TiGeSi (#43), +0.5% strain applied along the [010] axis
functional: PBEsol
longest Si bond length in the first coordination shell: 2.812 angstrom
strain averaged over the two transverse directions: -0.080 %